Relaxed structures from a DFT study of these cases:
- a Ga vacancy with added H near the interface of Al2O3 on GaN(0001)
- a Ga vacancy near the interface of Al2O3 on GaN(0001)

They can include metastable forms and reference structures, such as a clean host or a free molecule. Learned potentials proposed many of the starting structures, and made any amorphous part.

A periodic cell (Al52Ga74H5N75O79, charge +5, net moment 1 μB), relaxed in r2SCAN:
285
Lattice="11.4785 0 0 -0.4415 11.47 0 -0.3313 -0.3754 23.6772" pbc="T T T"
N 7.877 5.493 0.042
N 0.816 10.089 0.043
N 8.76 2.453 0.102
N 2.545 4.009 0.085
N 10.97 4.789 0.142
N 6.561 0.169 0.245
N 0.355 1.697 0.188
N 4.77 6.261 0.18
N 6.982 8.551 0.164
N 3.93 9.361 0.218
N 1.706 7.06 0.254
N 10.058 7.833 0.282
N 9.176 10.899 0.265
Ga 5.188 1.485 0.667
Ga 2.177 2.201 0.685
Ga 7.374 3.737 0.663
Ga 4.332 4.469 0.748
Ga 2.569 10.63 0.731
Ga 8.321 0.733 0.841
Ga 10.487 3.013 0.763
Ga 1.242 5.247 0.801
Ga 9.587 6.009 0.798
Ga 6.576 6.749 0.775
Ga 3.501 7.568 0.821
Ga 0.356 8.349 0.807
Ga 5.696 9.828 0.836
Ga 10.982 11.346 0.769
Ga 8.705 9.092 0.867
N 5.209 1.458 2.673
N 2.129 2.225 2.67
N 10.511 2.989 2.726
N 7.41 3.74 2.679
N 4.324 4.505 2.722
N 1.238 5.276 2.749
N 6.545 6.803 2.748
N 2.561 10.643 2.716
N 10.963 11.398 2.734
N 8.303 0.704 2.786
N 9.62 6.028 2.758
N 3.45 7.576 2.77
N 0.36 8.331 2.753
N 8.736 9.109 2.809
N 5.665 9.87 2.79
Ga 3.451 0.969 3.299
Ga 0.371 1.728 3.313
Ga 5.656 3.234 3.324
Ga 2.564 4.002 3.345
Ga 4.779 6.288 3.349
Ga 3.885 9.367 3.345
Ga 0.801 10.113 3.309
Ga 6.527 0.203 3.364
Ga 8.737 2.499 3.358
Ga 10.95 4.768 3.373
Ga 7.851 5.511 3.353
Ga 1.682 7.054 3.371
Ga 10.063 7.813 3.366
Ga 6.974 8.581 3.402
Ga 9.19 10.897 3.366
N 6.537 0.205 5.347
N 3.43 0.98 5.301
N 0.37 1.728 5.314
N 8.749 2.484 5.338
N 5.647 3.247 5.307
N 2.547 4.023 5.324
N 10.944 4.769 5.349
N 7.85 5.538 5.325
N 4.764 6.326 5.323
N 1.663 7.067 5.333
N 10.06 7.828 5.335
N 0.783 10.107 5.284
N 6.975 8.622 5.375
N 3.855 9.391 5.359
N 9.215 10.9 5.371
Ga -0.043 -0.058 5.809
Ga 2.513 10.678 5.787
Ga 5.198 1.475 5.927
Ga 2.119 2.257 5.946
Ga 7.413 3.759 5.936
Ga 4.324 4.534 5.908
Ga 6.536 6.819 5.94
Ga 3.419 7.578 5.927
Ga 0.34 8.337 5.942
Ga 5.636 9.896 5.939
Ga 8.316 0.702 5.957
Ga 10.511 2.988 5.952
Ga 1.221 5.293 5.968
Ga 9.612 6.046 5.952
Ga 8.761 9.106 5.966
N 8.374 0.649 7.944
N 5.15 1.444 7.908
N 2.111 2.286 7.939
N 10.534 2.934 7.942
N 7.414 3.748 7.905
N 4.318 4.56 7.87
N 9.603 6.051 7.924
N 6.537 6.858 7.91
N 3.388 7.614 7.907
N 0.316 8.296 7.889
N 8.775 9.123 7.949
N 5.553 9.92 7.936
N 2.143 10.709 7.917
N 1.198 5.312 7.966
N -0.137 11.25 7.979
N 0.884 10.466 8.295
Ga 6.531 0.224 8.523
Ga 8.739 2.47 8.529
Ga 5.626 3.272 8.486
Ga 2.576 4.081 8.535
Ga 7.837 5.552 8.543
Ga 4.762 6.348 8.475
Ga 6.965 8.653 8.495
Ga 3.789 9.386 8.467
Ga 3.397 1.065 8.613
Ga 10.894 4.776 8.563
Ga 1.637 7.107 8.583
Ga 10.073 7.817 8.604
Ga 9.269 10.844 8.627
Ga 0.415 1.782 8.655
H 2.374 9.141 10.071
N 5.595 3.285 10.418
N 4.755 6.382 10.412
N 7.024 8.713 10.449
N 3.321 9.376 10.404
N 6.477 0.297 10.473
N 8.715 2.496 10.474
N 2.573 4.065 10.5
N 10.839 4.784 10.542
N 7.792 5.569 10.514
N 3.342 0.982 10.571
N 0.334 1.7 10.632
N 1.622 7.106 10.605
N 10.082 7.789 10.58
N 9.272 10.935 10.582
Ga 7.354 3.763 11.046
Ga 1.169 5.274 11.012
Ga 10.432 3.003 11.14
Ga 4.359 4.6 11.064
Ga 6.497 6.893 11.05
Ga 3.433 7.544 11.149
Ga 8.838 9.137 11.142
Ga 8.288 0.752 11.152
Ga 5.144 1.565 11.159
Ga 2.095 2.339 11.222
Ga 5.944 10.05 11.176
Ga 9.502 6.033 11.294
Ga 0.271 8.221 11.44
O 0.677 10.128 11.383
Ga 2.47 10.799 11.42
Ga 11.299 0.042 11.536
H 8.244 0.513 12.673
O 1.012 5.112 12.831
O 6.565 7.443 12.79
O 5.256 10 12.828
O 7.253 3.372 12.853
O 4.709 4.732 12.918
O 3.863 7.524 12.917
O 4.871 1.803 12.954
O 1.781 2.563 13.036
O 9.136 8.974 12.984
O 10.315 3.003 13.063
O 8.996 6.143 13.151
O 0.2 7.888 13.332
O 2.566 10.971 13.297
O -0.074 0.114 13.553
Al 8.109 7.663 13.655
Al 5.554 3.262 13.756
Al 0.375 3.701 13.786
Al 8.63 2.902 13.885
Al 4.013 6.044 13.923
Al 5.293 8.34 13.851
Al 4.241 10.92 13.996
Al 0.82 6.375 14.05
Al 1.107 11.172 14.349
Al 10.467 8.966 14.369
Al 2.684 2.521 14.562
O 8.553 1.277 14.687
O -0.373 5.216 14.807
O 2.441 6.157 14.76
O 6.972 8.561 14.846
Al 10.115 0.43 14.941
O 4.084 3.531 15.019
Al 9.277 5.7 14.966
O 5.093 6.832 15.037
O 4.344 9.456 15.003
O 5.218 0.619 15.184
O 6.631 2.933 15.208
O 8.955 3.966 15.188
O 9.616 7.57 15.18
O 1.258 3.307 15.338
O 0.572 9.738 15.251
O 9.388 10.202 15.256
O 2.155 0.988 15.421
Al 6.932 1.153 15.594
O 7.511 5.875 15.679
Al 7.909 9.586 15.982
Al 6.495 7.256 16.16
O 10.784 1.362 16.296
Al 7.464 4.138 16.337
O 7.006 10.987 16.409
Al 2.436 6.5 16.511
Al -0.153 5.013 16.617
Al 0.96 2.017 16.665
O 2.564 8.255 16.74
Al 4.088 9.162 16.704
Al 4.346 3.957 16.758
O 0.736 6.48 16.77
Al 4.66 0.891 16.864
Al 0.963 9.118 16.923
O 9.723 5.757 16.993
O 7.935 8.221 17.108
Al 9.588 7.542 17.173
O 6.28 1.475 17.312
O 5.304 8.003 17.345
O 3.8 2.361 17.353
O 5.94 4.464 17.387
O 3.235 5.212 17.394
O 10.763 8.868 17.425
O -0.01 3.469 17.476
O 4.021 10.741 17.536
Al 9.853 2.344 17.711
O 8.604 3.632 17.716
Al 7.282 0.271 18.027
O 8.829 0.957 18.272
O 1.571 1.426 18.251
O 1.583 9.844 18.464
Al 9.092 5.143 18.692
O 9.737 7.234 19.023
Al 3.305 2.326 19.112
Al 5.087 7.651 19.081
Al 10.302 9.271 19.145
Al 5.904 4.615 19.236
Al 1.579 -0.053 19.257
O 2.132 3.709 19.346
O 8.709 10.081 19.339
O 6 10.8 19.256
O -0.58 10.981 19.299
O 10.593 2.143 19.378
Al 0.323 3.428 19.425
O 10.761 4.934 19.409
Al 2.933 5.331 19.394
O 4.658 5.986 19.411
O 1.69 6.651 19.399
O 3.773 8.805 19.417
Al 4.18 10.629 19.457
Al 9.917 0.476 19.607
O 3.476 0.569 19.624
O 4.822 3.255 19.692
O 7.577 5.126 19.672
Al 1.972 8.441 19.672
Al -0.177 6.648 19.82
O 6.518 8.063 19.937
Al 7.158 9.641 19.882
O 0.158 8.49 20.096
O 1.625 -0.304 21.145
O 9.304 0.626 21.321
O 6.758 2.085 21.315
O 0.531 3.579 21.321
O 3.046 5.143 21.31
O 4.035 10.598 21.365
O 3.383 2.28 21.503
O 5.828 4.773 21.51
O 2.076 8.633 21.488
Al 5.268 2.934 21.561
O 8.994 3.847 21.576
Al 7.63 5.115 21.65
O 10.8 6.293 21.551
O 7.268 9.731 21.643
Al 3.2 0.441 21.693
O 8.037 6.899 21.717
O 4.851 7.627 21.749
O 10.049 9.258 21.729
Al 0.501 9.571 21.772
Al 8.368 2.127 21.886
Al 2.235 3.647 21.878
Al 10.626 4.508 21.947
Al 6.651 8.048 21.902
Al 4.493 5.886 21.994
Al 3.694 8.981 22.046
Al 9.644 7.515 22.127
Al 8.786 10.483 22.114
H 0.006 1.313 22.843
H 6.263 -0.247 22.9
H 1.385 6.707 22.91
N 5.276 2.863 23.638
N 3.119 0.517 23.657

A periodic cell (Al52Ga74H5N75O79, charge +4), relaxed in HSE06:
285
Lattice="11.4785 0 0 -0.4415 11.47 0 -0.3313 -0.3754 23.6772" pbc="T T T"
N 7.873 5.489 0.045
N 0.815 10.083 0.038
N 8.758 2.449 0.108
N 2.541 4.006 0.08
N 10.969 4.785 0.141
N 0.353 1.693 0.19
N 4.767 6.261 0.178
N 6.98 8.549 0.165
N 3.931 9.359 0.215
N 6.56 0.167 0.25
N 1.705 7.056 0.254
N 10.054 7.828 0.277
N 9.176 10.896 0.258
Ga 5.184 1.481 0.672
Ga 2.175 2.197 0.686
Ga 7.371 3.732 0.667
Ga 4.326 4.47 0.749
Ga 2.566 10.625 0.73
Ga 8.321 0.726 0.847
Ga 10.486 3.009 0.767
Ga 1.24 5.244 0.802
Ga 9.585 6.006 0.798
Ga 6.572 6.749 0.777
Ga 3.497 7.569 0.823
Ga 0.352 8.344 0.806
Ga 5.693 9.826 0.842
Ga 10.981 11.341 0.771
Ga 8.705 9.091 0.868
N 5.202 1.457 2.672
N 2.125 2.224 2.664
N 10.505 2.986 2.726
N 7.402 3.737 2.68
N 4.317 4.508 2.721
N 1.233 5.271 2.749
N 6.537 6.805 2.748
N 0.351 8.319 2.746
N 2.553 10.64 2.707
N 10.962 11.393 2.73
N 8.302 0.7 2.789
N 9.611 6.023 2.756
N 3.442 7.578 2.769
N 8.731 9.111 2.808
N 5.657 9.87 2.79
Ga 3.443 0.963 3.305
Ga 0.368 1.723 3.318
Ga 5.647 3.233 3.325
Ga 2.558 3.996 3.347
Ga 0.796 10.101 3.314
Ga 6.521 0.201 3.368
Ga 8.732 2.496 3.361
Ga 10.944 4.765 3.374
Ga 7.841 5.51 3.353
Ga 4.769 6.293 3.356
Ga 1.677 7.051 3.374
Ga 10.053 7.81 3.365
Ga 6.967 8.585 3.408
Ga 3.875 9.372 3.357
Ga 9.193 10.897 3.383
N 6.529 0.209 5.345
N 3.42 0.98 5.291
N 0.367 1.731 5.301
N 8.74 2.486 5.339
N 5.634 3.251 5.304
N 2.541 4.021 5.324
N 10.935 4.768 5.349
N 7.832 5.538 5.321
N 4.748 6.337 5.329
N 1.657 7.058 5.337
N 10.038 7.819 5.333
N 0.772 10.074 5.264
N 6.964 8.631 5.377
N 3.84 9.402 5.352
N 9.224 10.909 5.38
Ga -0.014 -0.064 5.846
Ga 2.486 10.68 5.825
Ga 5.185 1.476 5.925
Ga 2.113 2.252 5.948
Ga 10.508 2.981 5.948
Ga 7.4 3.758 5.935
Ga 4.314 4.542 5.911
Ga 9.592 6.037 5.949
Ga 6.524 6.829 5.943
Ga 3.408 7.603 5.942
Ga 0.321 8.312 5.925
Ga 8.309 0.7 5.958
Ga 1.216 5.285 5.971
Ga 8.752 9.117 5.968
Ga 5.614 9.903 5.956
N 2.168 10.768 7.843
N 8.345 0.665 7.946
N 5.154 1.471 7.902
N 2.101 2.28 7.949
N 10.515 2.949 7.939
N 7.396 3.753 7.9
N 4.304 4.576 7.871
N 9.568 6.028 7.919
N 6.522 6.87 7.907
N 3.363 7.654 7.923
N 0.264 8.203 7.901
N 5.533 9.934 7.934
N -0.086 11.338 7.865
N 1.19 5.297 7.968
N 8.772 9.14 7.954
H 0.459 9.117 8.289
Ga 8.721 2.482 8.537
Ga 5.617 3.291 8.492
Ga 2.568 4.075 8.539
Ga 7.806 5.549 8.544
Ga 4.743 6.368 8.481
Ga 6.939 8.671 8.514
N 1.003 10.901 8.46
Ga 6.507 0.232 8.555
Ga 10.88 4.782 8.568
Ga 1.644 7.07 8.602
Ga 10.001 7.77 8.614
Ga 3.778 9.405 8.591
Ga 3.433 1.115 8.653
Ga 0.388 1.832 8.691
Ga 9.197 10.871 8.657
N 5.58 3.298 10.422
N 4.734 6.393 10.411
N 6.46 0.291 10.502
N 8.703 2.5 10.474
N 2.565 4.064 10.504
N 10.839 4.796 10.547
N 7.777 5.574 10.512
N 6.972 8.744 10.454
N 3.746 9.468 10.525
N 3.338 0.972 10.581
N 0.322 1.711 10.645
N 1.634 7.135 10.604
N 10.05 7.801 10.582
N 9.265 10.935 10.591
Ga 7.342 3.765 11.045
Ga 1.177 5.289 11.02
Ga 6.481 6.921 11.03
Ga 4.349 4.619 11.071
Ga 3.445 7.638 11.12
Ga 8.762 9.147 11.146
Ga 5.6 9.975 11.074
Ga 8.242 0.734 11.159
Ga 5.136 1.569 11.178
Ga 2.098 2.326 11.226
Ga 10.415 3.008 11.151
Ga 9.487 6.042 11.287
Ga 2.508 10.704 11.333
Ga 0.261 8.226 11.425
O 0.695 10.103 11.384
Ga -0.164 0.026 11.512
H 8.32 0.614 12.692
O 1.003 5.112 12.836
O 6.567 7.42 12.788
O 7.245 3.384 12.855
O 4.693 4.763 12.928
O 3.871 7.555 12.905
O 5.36 10.023 12.903
O 4.798 1.892 12.951
O 1.771 2.57 13.031
O 9.137 8.959 12.982
O 10.314 3.01 13.071
O 8.999 6.146 13.156
O 0.191 7.875 13.324
O 2.589 10.938 13.256
O -0.056 0.102 13.536
Al 8.101 7.659 13.635
Al 5.542 3.295 13.756
Al 0.386 3.691 13.786
Al 5.317 8.361 13.837
Al 8.622 2.897 13.882
Al 4.011 6.092 13.912
Al 0.812 6.37 14.05
Al 4.245 10.862 13.999
Al 1.136 11.152 14.308
Al 10.471 8.95 14.359
Al 2.712 2.506 14.53
O 8.571 1.28 14.704
O -0.372 5.211 14.822
O 2.436 6.179 14.76
O 6.994 8.542 14.846
Al 10.136 0.421 14.918
O 4.087 3.531 15.032
Al 9.271 5.703 14.959
O 5.103 6.841 15.033
O 4.332 9.425 15.026
O 5.223 0.6 15.159
O 6.634 2.923 15.197
O 8.948 3.972 15.179
O 9.64 7.557 15.199
O 0.59 9.733 15.237
O 9.406 10.197 15.241
O 1.277 3.288 15.331
O 2.174 0.973 15.39
Al 6.936 1.136 15.57
O 7.514 5.868 15.699
Al 7.932 9.574 15.964
Al 6.501 7.257 16.151
O 10.803 1.346 16.283
Al 7.464 4.124 16.325
O 7.021 10.971 16.389
Al 2.427 6.484 16.516
Al 0.98 2.002 16.641
Al -0.169 5.003 16.625
Al 4.086 9.139 16.719
Al 4.669 0.875 16.838
Al 4.348 3.945 16.76
O 0.737 6.446 16.801
O 2.556 8.237 16.762
Al 0.97 9.13 16.916
O 9.712 5.748 17.032
O 7.95 8.226 17.108
Al 9.601 7.542 17.182
O 6.291 1.449 17.288
O 3.817 2.343 17.354
O 5.945 4.439 17.392
O 3.243 5.204 17.4
O 5.313 7.989 17.352
O 10.778 8.876 17.417
O -0.01 3.454 17.47
O 4.027 10.733 17.533
Al 9.873 2.304 17.69
O 8.611 3.585 17.695
Al 7.293 0.248 18.001
O 1.58 1.413 18.235
O 8.841 0.932 18.263
O 1.592 9.843 18.463
Al 9.084 5.057 18.679
O 9.772 7.302 19.036
Al 3.308 2.316 19.102
Al 5.094 7.645 19.086
Al 10.31 9.249 19.15
Al 5.902 4.604 19.235
O 6.008 10.793 19.243
Al 1.58 -0.06 19.255
O 2.132 3.696 19.346
O -0.576 10.97 19.304
O 10.597 2.129 19.367
Al 0.319 3.422 19.416
O 10.749 4.932 19.406
Al 2.937 5.321 19.392
O 4.664 5.98 19.412
O 1.694 6.645 19.412
O 3.781 8.802 19.41
O 8.719 10.081 19.364
Al 4.184 10.627 19.448
Al 9.917 0.458 19.606
O 3.477 0.565 19.626
O 4.817 3.253 19.697
O 7.583 5.098 19.664
Al 1.98 8.439 19.672
Al -0.177 6.652 19.818
O 6.519 8.064 19.943
Al 7.163 9.639 19.884
O 0.181 8.498 20.114
O 1.632 -0.31 21.142
O 9.3 0.624 21.32
O 6.759 2.1 21.324
O 0.531 3.583 21.313
O 3.055 5.131 21.307
O 4.041 10.596 21.357
O 3.386 2.274 21.507
O 5.831 4.773 21.508
O 10.795 6.288 21.545
O 2.092 8.632 21.487
Al 5.264 2.937 21.57
O 8.996 3.841 21.581
O 7.269 9.726 21.645
Al 3.202 0.435 21.69
Al 7.63 5.105 21.661
O 8.034 6.888 21.715
O 4.854 7.624 21.747
O 10.05 9.249 21.73
Al 0.51 9.564 21.766
Al 8.366 2.123 21.896
Al 2.237 3.64 21.873
Al 10.626 4.506 21.947
Al 6.653 8.044 21.905
Al 4.495 5.883 21.993
Al 3.703 8.982 22.046
Al 9.64 7.51 22.122
Al 8.789 10.476 22.108
H 0.001 1.309 22.848
H 6.263 -0.251 22.908
H 1.385 6.702 22.913
N 5.271 2.862 23.643
N 3.118 0.513 23.654

A periodic cell (Al52Ga74H5N75O79, charge +3, net moment 1 μB), relaxed in HSE06:
285
Lattice="11.4785 0 0 -0.4415 11.47 0 -0.3313 -0.3754 23.6772" pbc="T T T"
N 7.874 5.49 0.042
N 0.815 10.084 0.036
N 8.759 2.449 0.107
N 2.541 4.005 0.08
N 10.97 4.785 0.138
N 6.56 0.168 0.25
N 0.354 1.692 0.192
N 4.766 6.262 0.177
N 6.98 8.551 0.163
N 3.931 9.361 0.215
N 1.704 7.06 0.257
N 10.056 7.83 0.277
N 9.177 10.897 0.257
Ga 5.183 1.481 0.679
Ga 2.175 2.196 0.697
Ga 7.371 3.733 0.671
Ga 2.564 10.626 0.74
Ga 10.488 3.008 0.773
Ga 4.326 4.47 0.753
Ga 1.24 5.245 0.806
Ga 9.586 6.007 0.801
Ga 6.572 6.75 0.78
Ga 3.497 7.571 0.829
Ga 0.353 8.35 0.818
Ga 5.692 9.828 0.848
Ga 10.982 11.34 0.781
Ga 8.322 0.726 0.852
Ga 8.705 9.092 0.872
N 5.199 1.457 2.673
N 2.124 2.222 2.669
N 10.506 2.985 2.727
N 7.401 3.738 2.678
N 4.316 4.509 2.719
N 1.232 5.274 2.747
N 6.537 6.806 2.746
N 2.548 10.641 2.709
N 10.962 11.392 2.732
N 8.302 0.7 2.787
N 9.611 6.024 2.753
N 3.443 7.581 2.769
N 0.352 8.33 2.755
N 8.728 9.112 2.806
N 5.654 9.871 2.789
Ga 3.441 0.959 3.325
Ga 0.366 1.718 3.337
Ga 5.645 3.233 3.332
Ga 6.521 0.202 3.376
Ga 8.732 2.496 3.368
Ga 2.557 3.996 3.354
Ga 10.944 4.765 3.38
Ga 7.84 5.511 3.358
Ga 4.768 6.295 3.362
Ga 1.676 7.054 3.38
Ga 10.052 7.813 3.372
Ga 6.966 8.588 3.414
Ga 3.87 9.377 3.372
Ga 0.796 10.111 3.35
Ga 9.195 10.898 3.395
N 6.528 0.21 5.344
N 3.419 0.975 5.298
N 0.363 1.725 5.309
N 8.738 2.487 5.337
N 5.633 3.252 5.303
N 2.541 4.022 5.321
N 10.935 4.771 5.347
N 7.83 5.539 5.32
N 4.747 6.338 5.328
N 1.657 7.059 5.333
N 10.035 7.82 5.33
N 0.77 10.088 5.298
N 6.96 8.632 5.375
N 3.836 9.405 5.353
N 9.218 10.907 5.374
Ga -0.028 -0.063 5.915
Ga 5.184 1.476 5.939
Ga 7.398 3.757 5.941
Ga 4.313 4.542 5.918
Ga 6.522 6.831 5.949
Ga 3.406 7.606 5.95
Ga 0.319 8.314 5.936
Ga 2.484 10.681 5.897
Ga 8.309 0.698 5.968
Ga 2.112 2.251 5.961
Ga 10.508 2.983 5.958
Ga 1.216 5.287 5.976
Ga 9.592 6.04 5.953
Ga 8.749 9.118 5.976
Ga 5.609 9.904 5.966
N 0.255 -0.083 7.919
N 8.367 0.656 7.945
N 5.16 1.473 7.906
N 2.109 2.299 7.942
N 10.516 2.96 7.938
N 7.394 3.753 7.901
N 4.308 4.582 7.872
N 9.566 6.028 7.919
N 6.521 6.875 7.909
N 3.363 7.653 7.923
N 0.26 8.193 7.89
N 5.52 9.935 7.935
N 2.22 10.801 7.896
N 1.192 5.298 7.966
N 8.767 9.139 7.953
H 0.485 9.129 8.268
Ga 6.52 0.232 8.545
Ga 8.727 2.478 8.526
Ga 5.61 3.281 8.491
Ga 2.569 4.068 8.535
Ga 7.804 5.549 8.54
Ga 4.739 6.377 8.479
Ga 6.938 8.687 8.509
N 0.93 10.704 8.503
Ga 3.4 1.048 8.603
Ga 0.392 1.77 8.635
Ga 10.882 4.776 8.56
Ga 1.64 7.074 8.591
Ga 10.003 7.776 8.602
Ga 3.713 9.446 8.561
Ga 9.316 10.879 8.608
N 5.581 3.3 10.424
N 4.732 6.395 10.41
N 6.465 0.292 10.497
N 8.704 2.503 10.466
N 2.567 4.07 10.502
N 10.84 4.8 10.543
N 7.776 5.576 10.51
N 6.97 8.745 10.452
N 3.74 9.472 10.517
N 3.335 0.975 10.569
N 0.325 1.714 10.629
N 1.632 7.139 10.599
N 10.05 7.805 10.577
N 9.274 10.936 10.573
Ga 7.344 3.762 11.038
Ga 1.179 5.293 11.006
Ga 6.48 6.925 11.016
Ga 8.254 0.726 11.135
Ga 10.425 3.003 11.125
Ga 4.348 4.621 11.064
Ga 3.443 7.647 11.106
Ga 8.764 9.16 11.124
Ga 5.59 9.977 11.053
Ga 5.128 1.565 11.157
Ga 2.094 2.324 11.2
Ga 9.489 6.046 11.272
Ga 2.506 10.712 11.32
Ga 0.262 8.236 11.409
O 0.695 10.108 11.428
Ga -0.162 0.034 11.489
H 8.341 0.634 12.674
O 1.007 5.113 12.827
O 6.552 7.415 12.782
O 4.816 1.876 12.947
O 7.25 3.39 12.856
O 4.689 4.759 12.93
O 3.862 7.555 12.901
O 5.36 10.022 12.893
O 1.776 2.573 13.02
O 9.132 8.962 12.975
O 10.319 3.015 13.059
O 8.995 6.155 13.152
O 0.187 7.876 13.318
O 2.593 10.949 13.256
O -0.057 0.115 13.543
Al 8.089 7.665 13.608
Al 5.545 3.289 13.744
Al 0.393 3.688 13.766
Al 5.307 8.365 13.822
Al 8.637 2.897 13.863
Al 4.006 6.093 13.903
Al 0.811 6.372 14.031
Al 4.249 10.874 13.983
Al 10.469 8.947 14.346
Al 1.135 11.154 14.296
Al 2.707 2.504 14.52
O 8.575 1.288 14.706
O -0.372 5.22 14.815
O 2.429 6.181 14.758
O 6.994 8.54 14.838
Al 10.14 0.422 14.908
Al 9.27 5.71 14.944
O 4.082 3.523 15.029
O 5.095 6.844 15.031
O 4.331 9.432 15.017
O 5.229 0.597 15.16
O 6.623 2.925 15.2
O 8.946 3.976 15.165
O 9.653 7.558 15.206
O 0.594 9.736 15.233
O 9.408 10.197 15.236
O 1.269 3.288 15.323
O 2.17 0.976 15.39
Al 6.939 1.141 15.565
O 7.514 5.869 15.699
Al 7.936 9.571 15.953
Al 6.5 7.259 16.139
O 10.801 1.341 16.285
Al 7.466 4.124 16.314
O 7.026 10.969 16.383
Al 2.423 6.479 16.513
Al 0.98 1.997 16.632
Al -0.172 4.996 16.614
Al 4.085 9.138 16.706
Al 4.673 0.873 16.834
Al 4.352 3.941 16.752
O 0.741 6.427 16.829
O 2.555 8.235 16.759
Al 0.972 9.138 16.909
O 9.711 5.744 17.034
O 7.953 8.229 17.103
Al 9.606 7.541 17.173
O 6.294 1.444 17.288
O 5.314 7.993 17.347
O 3.823 2.341 17.356
O 5.947 4.437 17.39
O 3.25 5.203 17.397
O 10.784 8.877 17.416
O -0.012 3.451 17.467
O 4.028 10.73 17.529
Al 9.875 2.297 17.684
O 8.612 3.577 17.686
Al 7.296 0.241 17.995
O 1.58 1.412 18.231
O 8.841 0.928 18.265
O 1.596 9.845 18.461
Al 9.084 5.046 18.67
O 9.778 7.31 19.033
Al 3.311 2.316 19.101
Al 5.095 7.645 19.079
Al 10.312 9.245 19.147
Al 5.904 4.603 19.23
O 6.01 10.788 19.239
Al 1.582 -0.059 19.252
O 2.133 3.696 19.339
O -0.574 10.968 19.304
O 10.598 2.127 19.365
Al 0.319 3.421 19.41
O 10.746 4.929 19.407
Al 2.94 5.319 19.389
O 4.667 5.98 19.408
O 1.698 6.644 19.419
O 3.782 8.8 19.409
O 8.721 10.079 19.361
Al 4.183 10.625 19.443
Al 9.918 0.456 19.606
O 3.479 0.565 19.622
O 4.819 3.254 19.699
O 7.586 5.094 19.66
Al 1.982 8.439 19.671
Al -0.176 6.651 19.812
O 6.519 8.062 19.94
Al 7.166 9.635 19.881
O 0.185 8.499 20.114
O 1.634 -0.309 21.14
O 9.3 0.623 21.319
O 6.761 2.102 21.323
O 0.533 3.583 21.309
O 3.06 5.126 21.304
O 4.041 10.596 21.354
O 3.385 2.273 21.504
O 5.833 4.775 21.507
O 10.797 6.289 21.541
O 2.095 8.635 21.486
Al 5.266 2.938 21.573
O 8.997 3.841 21.579
O 7.271 9.725 21.641
Al 3.203 0.434 21.694
Al 7.632 5.106 21.664
O 8.036 6.889 21.713
O 4.854 7.624 21.746
O 10.051 9.248 21.727
Al 0.512 9.564 21.767
Al 8.367 2.123 21.899
Al 2.238 3.639 21.876
Al 10.628 4.506 21.945
Al 6.654 8.043 21.907
Al 4.496 5.883 21.995
Al 3.704 8.984 22.048
Al 9.643 7.51 22.124
Al 8.79 10.475 22.109
H 0.003 1.307 22.85
H 6.262 -0.249 22.908
H 1.381 6.709 22.916
N 5.271 2.863 23.641
N 3.118 0.513 23.655
